| Crystal | Space group | Case | Method | Remark | Result |
|---|---|---|---|---|---|
| clean (111) facet of Cu2O | - | ordered monolayer of the phosphonic acid C4H11O3P (R-PO(OH)2 → RPO3H* + H*, R = butyl, H* on a surface anion), 4.84 molecules per nm², 3 per cell | BEEF-vdW on rev-vdW-DF2 geometries | not checked against measurements; a non-stoichiometric surface may be more stable; not every molecule is bonded to the surface; protons moved, so the layer isn't quite the equation's product; includes a rearrangement of the surface | energy change per molecule on reaction of the gas with the uncoated surface (negative if energy is released) -1.78 eV |
| a free-standing (101) film of 5 cation layers cut from tetragonal (P42/nmc) HfO2 | - | indexed on a 3.6 × 3.6 × 5.2 Å cell, with 1 HF taken up on each face per 45 Å² cell | r2SCAN+rVV10 | not checked against measurements | average M–OH bond length for surface OH coordinated to 2 cations 2.22 Å; average Bader charge of surface OH bonded to 2 cations -0.69 e |
| Ga2O3 (gallium oxide) | C2/m, no. 12 | slip along [010] on the (100) plane, between atomic planes 1.82 Å apart, axes b < c < a | LDA on r2SCAN geometries | not checked against measurements | unstable stacking energy, atoms relaxed laterally as well as along the fault normal 1352 mJ/m² |
| Cu(CH3CH(CH3)NC(CH3)NC(CH3)CH3) fragment adsorbed on the (111) surface of copper | - | - | RPBE//rev-vdW-DF2 | the same calculation in rev-vdW-DF2 missed its lab check | ΔE_f [Cu(s), CH4(g), NH3(g), H2(g) reference] 9.25 eV |